formula, case, method, remark, isotropic ²⁹Si hyperfine parameter A_iso [MHz], ²⁹Si anisotropic HFCC A_aniso (A∥ = A_iso + 2A_aniso) [MHz]
3C-SiC, "Zn atom occupying a Si lattice site, 3C polytype, charge -1, spin 1/2, about C3v symmetry, nucleus: Si with 4 C at 1.88 to 1.89 Å, 3.43 Å from the atom with the most spin, mean of 3 alike", HSE, the isotropic part lacks core polarization, 3.29, -0.30